First-principles data

When Y₂IrCuGa₄ (space group Amm2, #38) is calculated with r2SCAN, the mean Bader basin volume (Y) is 15.3 Å³, the mean Bader basin volume (Ir) is 24.4 Å³, the mean Bader basin volume (Cu) is 16.7 Å³ and the mean Bader basin volume (Ga) is 17.9 Å³. When brenkite (Ca₂(CO₃)F₂) is calculated with r2SCAN, the mean Bader basin volume (Ca) is 11.5 Å³, the mean Bader basin volume (C) is 2.8 Å³, the mean Bader basin volume (O) is 13.6 Å³ and the mean Bader basin volume (F) is 13.3 Å³. When Ni₁₅AlGe₄ (space group P4/mmm, #123) is calculated with r2SCAN, the mean Bader basin volume (Ni) is 11.1 Å³, the mean Bader basin volume (Al) is 5.0 Å³ and the mean Bader basin volume (Ge) is 12.3 Å³. When CaSeO₃ (calcium selenite) (space group P2₁/c, #14) is calculated with r2SCAN, the mean Bader basin volume (Ca) is 12.0 Å³, the mean Bader basin volume (Se) is 14.3 Å³ and the mean Bader basin volume (O) is 14.9 Å³. When Ba3Ti4Ta4O21 (space group C2/c) is calculated with r2SCAN, the mean Bader basin volume (Ba) is 23.4 Å³, the mean Bader basin volume (Ti) is 6.9 Å³, the mean Bader basin volume (Ta) is 9.0 Å³ and the mean Bader basin volume (O) is 13.5 Å³. We ran r2SCAN on Tb₄Fe₃B₆ (space group C2/m, #12) and found that its mean Bader basin volume (Tb) is 18.4 Å³, its mean Bader basin volume (Fe) is 18.5 Å³ and its mean Bader basin volume (B) is 8.6 Å³. We ran r2SCAN on Y₂RuPtC (space group P4/mmm, #123) and found that its mean Bader basin volume (Y) is 14.4 Å³, its mean Bader basin volume (Ru) is 20.8 Å³, its mean Bader basin volume (Pt) is 30.9 Å³ and its mean Bader basin volume (C) is 12.1 Å³. When Ni₂Cu₃Zn₂ (space group P1̄, #2) is calculated with r2SCAN, the mean Bader basin volume (Ni) is 11.8 Å³, the mean Bader basin volume (Cu) is 11.6 Å³ and the mean Bader basin volume (Zn) is 11.3 Å³. We ran r2SCAN on Ag₄Zn₂Al (space group Cmmm, #65) and found that its mean Bader basin volume (Ag) is 20.1 Å³, its mean Bader basin volume (Zn) is 13.8 Å³ and its mean Bader basin volume (Al) is 11.0 Å³. We ran r2SCAN+U+rVV10 on Cu2CoF8 (space group P-1) and found that its mean Bader basin volume (Cu) is 7.9 Å³, its mean Bader basin volume (Co) is 7.4 Å³ and its mean Bader basin volume (F) is 13.2 Å³. When Na₃Ac₂(BO₃)₃ (space group Amm2, #38) is calculated with r2SCAN, the mean Bader basin volume (Na) is 9.2 Å³, the mean Bader basin volume (Ac) is 20.5 Å³, the mean Bader basin volume (B) is 1.7 Å³ and the mean Bader basin volume (O) is 17.0 Å³. We ran r2SCAN on TaCoIrCu (space group F4̄3m, #216) and found that its mean Bader basin volume (Ta) is 12.4 Å³, its mean Bader basin volume (Co) is 12.0 Å³, its mean Bader basin volume (Ir) is 19.3 Å³ and its mean Bader basin volume (Cu) is 11.0 Å³. When LiRhI4 (space group C2/m) is calculated with r2SCAN+rVV10, the mean Bader basin volume (Li) is 3.9 Å³, the mean Bader basin volume (Rh) is 16.6 Å³ and the mean Bader basin volume (I) is 39.8 Å³. We ran r2SCAN on K₄La₃BiO₈ (space group R3̄m, #166) and found that its mean Bader basin volume (K) is 19.7 Å³, its mean Bader basin volume (La) is 19.2 Å³, its mean Bader basin volume (Bi) is 19.7 Å³ and its mean Bader basin volume (O) is 17.0 Å³. We ran r2SCAN on Ca₂IrCu₃Ge₄ (space group P4̄m2, #115) and found that its mean Bader basin volume (Ca) is 13.4 Å³, its mean Bader basin volume (Ir) is 23.4 Å³, its mean Bader basin volume (Cu) is 15.4 Å³ and its mean Bader basin volume (Ge) is 19.4 Å³. We ran r2SCAN on NdWO₄Cl (space group C2/m, #12) and found that its mean Bader basin volume (Nd) is 16.6 Å³, its mean Bader basin volume (W) is 11.6 Å³, its mean Bader basin volume (O) is 17.1 Å³ and its mean Bader basin volume (Cl) is 32.5 Å³.